TiN(111), with a full layer of O in the places of the next N, and H on one O in three, bis(acetylacetonato)dioxomolybdenum adsorbed, 1.62 nm² cell / r2SCAN+rVV10 (remark: includes a rearrangement of the surface) / adsorption-induced change in cell dipole moment, positive with the positive end outward: 0.19 e Å / adsorption-induced work function change: -0.21 eV / ΔZPE for adsorption: 0.02 eV / harmonic entropy change of adsorption, ΔS$_{ads}$(250 °C, 1 bar): -243 J/(mol K)
amorphous HfO$_2$ with adsorbed O-Ru(C$_6$H$_6$)(chd·H)* (OH density 6.7 per nm²) from the addition of Ru(C$_6$H$_6$)(chd) to O-H* with no gas-phase byproduct, H2 adsorbed, slab cell with a surface area of 1.19 nm² / r2SCAN+rVV10 (remark: one patch of a glass that a learned potential made) / adsorption-induced change in cell dipole moment, positive with the positive end outward: 0.01 e Å / ΔZPE for adsorption: 0.06 eV / harmonic entropy change of adsorption, ΔS$_{ads}$(250 °C, 1 bar): -73 J/(mol K)